Task: estimate the DFT-r2SCAN result for Sc₄Zn₃Si (space group R3̄m).
Answer: density of states within about 0.2 eV of the Fermi level 0.630 states/eV per atom

Task: estimate the WC result for a (110) film of Pd2InAl (about 9 Å thick, with Ga for the outermost Al) (remark: doubtful).
Answer: density of states within about 0.2 eV of the Fermi level 0.352 states/eV per atom

Q: What does DFT (LDA) give for YPtSn(101̄0) (space group P6̄2m) (19.3 Å thick layer)?
A: The density of states within about 0.2 eV of the Fermi level is 0.476 states/eV per atom.

Q: What does DFT-r2SCAN give for Fe₃B₂(101) (space group P4/mbm) (6.3 Å thick layer)?
A: The density of states within about 0.2 eV of the Fermi level is 0.417 states/eV per atom, the spin polarisation near the Fermi level is -22.35 % and the largest spin moment on one atom is 2.858 μB.

Q: What does DFT-r2SCAN give for the (010) surface of LaZn2GaAl (space group Imm2) (10.5 Å film)?
A: The density of states within about 0.2 eV of the Fermi level is 0.522 states/eV per atom.

Task: estimate the EV93 result for Ba₂ZnAl₂ (space group Immm).
Answer: density of states within about 0.2 eV of the Fermi level 0.845 states/eV per atom

Task: estimate the DFT-PBEsol result for Pt₂AuZn₇ (space group P3m1).
Answer: density of states within about 0.2 eV of the Fermi level 0.295 states/eV per atom, shear modulus (Hill average) 10.14 GPa, Young's modulus (Hill average) 29.59 GPa, elastic constant C11 148.8 GPa, elastic constant C12 129.8 GPa and elastic constant C13 88.14 GPa

Task: estimate the DFT-PBEsol result for NbCo₂B₂(010) (space group Cmc2₁) (19.0 Å thick layer).
Answer: density of states within about 0.2 eV of the Fermi level 0.726 states/eV per atom

Q: What does DFT-PBEsol give for the (110) surface of CaLaYAg (space group P4mm) (10.2 Å film)?
A: The density of states within about 0.2 eV of the Fermi level is 1.224 states/eV per atom.

Q: What does DFT-PBEsol give for Ta₃NbMn₂ (space group P4/mmm)?
A: The density of states within about 0.2 eV of the Fermi level is 0.537 states/eV per atom, the shear modulus (Hill average) is 83.24 GPa, the Young's modulus (Hill average) is 222.9 GPa, the elastic constant C11 is 377.2 GPa, the elastic constant C12 is 171.9 GPa and the elastic constant C13 is 165.5 GPa.

Task: estimate the DFT-PBEsol result for the (100) surface of Zr2VSi2 (space group P4/mbm) (9.9 Å film).
Answer: density of states within about 0.2 eV of the Fermi level 0.793 states/eV per atom, spin polarisation near the Fermi level -7.86 % and largest spin moment on one atom 1.453 μB

Task: estimate the DFT-PBEsol result for Cu₂HgGeSe₂Te₂(110) (space group Fmm2) (14.9 Å thick layer).
Answer: density of states within about 0.2 eV of the Fermi level 0.247 states/eV per atom